{"compound": "monoclinic TaNi2Pd", "space_group": "P21/m", "system": "(001)-oriented surface, slab: large", "method": "the study of adsorption in BEEF-vdW (on RPBE's structures)", "BEEF-vdW ensemble uncertainty in the C adsorption energy [eV]": 0.27, "BEEF-vdW ensemble uncertainty in the O adsorption energy [eV]": 0.17, "spread of the difference between the C* and O* binding energies across the BEEF-vdW ensemble [eV]": 0.37}
{"compound": "monoclinic BiRh2Te3", "space_group": "P21", "system": "(001)-oriented surface", "method": "the study of adsorption in BEEF-vdW (on RPBE's structures)", "BEEF-vdW ensemble uncertainty in the C adsorption energy [eV]": 0.21, "Bayesian error estimate for the CH3 adsorption energy (BEEF-vdW) [eV]": 0.18, "BEEF-vdW ensemble uncertainty in the adsorption energy difference between C and CH3 [eV]": 0.26}
{"compound": "NiRhGe2", "space_group": "Pmn21", "system": "(101) surface, slab: large", "method": "the study of adsorption in BEEF-vdW (on RPBE's structures)", "BEEF-vdW ensemble uncertainty in the C adsorption energy [eV]": 0.32, "Bayesian error estimate for the CH3 adsorption energy (BEEF-vdW) [eV]": 0.10, "BEEF-vdW ensemble uncertainty in the adsorption energy difference between C and CH3 [eV]": 0.28}